| Crystal | Symmetry | System | Theory | Computed band gap [eV] |
|---|---|---|---|---|
| W₃GeSi₅ (001) surface | C2, No. 5 | 19.9 Å thick film | LDA | 0.00 |